| compound | case | theory | remark | charge state stable throughout the band gap of GaN [e] |
|---|---|---|---|---|
| Ga dangling bond (backed by three N) with the Ga replaced by Mg, near the interface of SiO₂ on the polar faces of GaN | 0.7 Å deep in GaN, interface 1, Ga-face (0001) GaN/SiO₂ | HISS | one site in one model; shallow levels aren't counted | 0.00 |
| Si dangling bond (backed by three N) with the Si replaced by Al, near the interface of Si₃N₄ on the polar faces of GaN | interface 2 between GaN (N face, (000-1)) and amorphous Si₃N₄, 1.0 Å into the Si₃N₄ | HSE06 | one site in one model; shallow levels aren't counted | 0.00 |
| O vacancy with 2 F atoms added near the interface between Al₂O₃ and GaN(0001) | interface 2 between GaN (N face, (000-1)) and amorphous Al₂O₃, 1.1 Å into the Al₂O₃ | HSE06 | one site in one model; shallow levels aren't counted | 0.00 |